Task: estimate the r²SCAN+rVV10 result for C$_2$H$_6$ on the clean rutile SnO$_2$(110) surface (associative (non-dissociative) adsorption at 0.78 nm⁻²).
Answer: shortest bond from adsorbate H to surface Sn 2.37 Å, largest change in C-H bond length on adsorption 0.015 Å and largest change in C-C bond length on adsorption 0.002 Å